Formula, Space group, System, Theory, Remark, Result
FeCo₇Pd₄, P3m1, -, HSE06, -, DOS within ~0.4 eV of E_F 0.314 states/eV per atom; degree of spin polarisation around E_F -27.34 %; maximum local spin moment 3.302 μB
HfTiNbN₃, P3m1, "C atom occupying a N lattice site (C_N) (next to 3 Hf and 3 Nb), 1/27 substitution", HSE12s, doubtful: the result may have an error that comes from the set-up or the analysis, DOS within ~0.4 eV of E_F 0.287 states/eV per atom